First-principles data

PBEsol predicts that randomly located platinum vacancy defects (V_Pt) in PtAl in P213 (6.2 per 100 lattice sites, or 12% of the Pt sites) has a minimum Pt–Pt nearest-neighbor distance of 2.91 Å, a shortest Pt–Al distance of 2.47 Å and a minimum Al–Al nearest-neighbor distance of 2.75 Å.